Simulation summary

| Crystal | Space group | Functional | Mean atomic volume [Å3/atom] |
|---|---|---|---|
| Li₃MnH₆ | R-3 | r2SCAN meta-GGA | 8 |
| lithium hydroselenide | P6$_{3}$/m | DFT (PBE) | 21 |